## rhombohedral Ru3Si2Ta2 [R3m]
r2SCAN results
distance to the next valence band: 0.00 eV

## orthorhombic Ga2La6Si [Immm]
r2SCAN results
electrons per atom (filled shells, Ga 4p): 2.1
band centre from the Fermi level (filled shells, Ga 4p): -1.21 eV
electrons per atom (filled shells, Si 3p): 2.9
band centre from the Fermi level (filled shells, Si 3p): -1.83 eV

## hexagonal Al3CaLa5 [P6_3/mcm]
r2SCAN results
resistivity times mean free path along worst axis: 43.3 ×10⁻¹⁶ Ω m²

## triclinic C8H11BF4N6O2 [P-1]
r2SCAN+rVV10 results
field gradient Vzz (B): 0.161 ×10²¹ V/m²
field gradient's asymmetry (B): 0.82
quadrupole coupling size (B): 0.158 MHz
highest NQR line (B): 0.087 MHz

## cubic CaO6SrTiZr [F-43m]
r2SCAN results
formation energy: -3.44 eV per atom

## Sr2YUO6 [P21/c]
r2SCAN+U shifted to the HSE06 gap results
refractive index at 589 nm (at 46° from c): 1.96
refractive index at 589 nm (along b): 1.97
refractive index at 589 nm (at 11° from a): 1.98

## orthorhombic O4SiV2 [Pnma]
r2SCAN+U results
electron density of states mass: 0.50 m_e
effective density of conduction states at 300 K: 8.8e+18 per cm³
distance to the next conduction band of its spin: 0.95 eV
hole mass: 12 m_e
hole density of states mass: 8.8 m_e
effective density of valence states at 300 K: 6.5e+20 per cm³

## C10H4Br4N2 [P-1]
r2SCAN+rVV10 results
electrons per atom (filled shells, C 2p): 2.6
band centre from the valence band top (filled shells, C 2p): -4.93 eV
electrons per atom (filled shells, H 1s): 0.7
band centre from the valence band top (filled shells, H 1s): -5.60 eV
electrons per atom (filled shells, N 2p): 3.6
band centre from the valence band top (filled shells, N 2p): -3.46 eV

## hexagonal Nb4O11Sr [P6_322]
r2SCAN results
electron density of states mass: 7.8 m_e
effective density of conduction states at 300 K: 5.5e+20 per cm³
distance to the next conduction band: 0.00 eV
hole mass: 3.5 m_e
hole density of states mass: 4.1 m_e
effective density of valence states at 300 K: 2.1e+20 per cm³

## trigonal Ca6H2IN3 [P-3m1]
r2SCAN results
field gradient Vzz (H): 0.008 ×10²¹ V/m²
field gradient's asymmetry (H): 0.00
quadrupole coupling size (H): 0.0006 MHz
highest NQR line (H): 0.0004 MHz
field gradient Vzz (I): 30.1 ×10²¹ V/m²
field gradient's asymmetry (I): 0.00

## monoclinic P2Sr [P2_1/m]
r2SCAN results
colour CIELAB (L*): 57
colour CIELAB (a*): 3
colour CIELAB (b*): -4
colour CIELAB (C*): 5

## orthorhombic Hf4PdZn [Cmmm]
r2SCAN results
quadrupole coupling size (Zn): 11.5 MHz
highest NQR line (Zn): 3.44 MHz

## tetragonal NbW7 [P4/mmm]
r2SCAN results
volume: 16.1 Å³ per atom

## tetragonal HfIr2Ru [P4/mmm]
r2SCAN results
mean Bader basin volume (Hf): 11.1 Å³
mean Bader basin volume (Ru): 15.0 Å³
mean Bader basin volume (Ir): 17.5 Å³

## tetragonal Ir4P2SnSr [P4/mmm]
r2SCAN results
unscreened plasma energy of free electrons: 3.57 eV
least unscreened plasma energy over polarisations: 2.65 eV
lowest plasmon: 18.59 eV
sunlight absorbed by an opaque piece: 49 %
daylight through a 10 nm film: 28 %
width of hyperbolic range: 0.03 eV

## trigonal GaIrO6Sr [P312]
HSE06 results
calculated band gap: 0.80 eV